Simulation summary

According to r2SCAN+rVV10, W3MoTe8 (P63/mmc) has an enthalpy of formation of -0.14 eV atom⁻¹.
At the r2SCAN meta-GGA level, TbMoN3 (I4_1) (temperature: 300) shows a κ_L along c at 300 K (r2SCAN-BTE) of 1.55 W/(m K).
At the optB86b-vdW level, PbS5 (P2_1/m) shows a calculated VBM–CBM gap of 0.35 eV.
According to HSE06 hybrid DFT, ZnBe2Te3 (Cmc2_1) has an enthalpy of formation of -0.53 eV atom⁻¹.
According to r2SCAN meta-GGA, the (110) surface of Pt3Ga7 (Im-3m) has a surface energy per unit area of 1.12 J/m².
According to HSE06 hybrid DFT, NiPt4S5 (P42/mmc) has a calculated VBM–CBM gap of 1.51 eV.
At the r2SCAN+rVV10 level, Sn2TeSe (P2_1/m) shows a magnetic moment per atom of 0.00 μB/atom.
At the anisotropic Eliashberg theory in r2SCAN level, ScNb4MoB12 (P6/mmm) (spin-orbit: if heavy) shows an anisotropic Migdal–Eliashberg critical temperature T_c (r²SCAN, SOC-corrected where applicable) of 21.7 K.